First-principles data

PtZr6Sb2 (P-62m) by DFT-HSE06 => calculated E_gap 0.0 eV